First-principles data

vdW-DF2 predicts that a barium substitutional on lanthanum (12-fold site) in La2Sn5 (P2/m, monoclinic) (1 in 8) has an electronic DOS in a window of about ±0.4 eV centered on the Fermi energy of 0.524 states/eV per atom.

DFT-PBEsol gives a neutral gallium vacancy defect in In3Ga2N5 (Imm2, orthorhombic) (30-atom cell) a computed E_LUMO − E_HOMO of 0.000 eV.

HSE06+D3(BJ) predicts that a sheet of Zr2Pt3Se10 (C2/m, monoclinic) (2 layers) has an ionization potential of 5.73 eV.

DFT-r2SCAN gives a bismuth substitutional on ruthenium in Ruddlesden–Popper Sr3Ru2O7 (Ccce, orthorhombic) (1 in 8) an electronic DOS in a window of about ±0.4 eV centered on the Fermi energy of 0.236 states/eV per atom, a spin polarisation of the electronic states near the Fermi level of -74.58 %, a cell spin magnetic moment of 13.14 μB and a maximum spin magnetic moment on a single atom of 1.294 μB.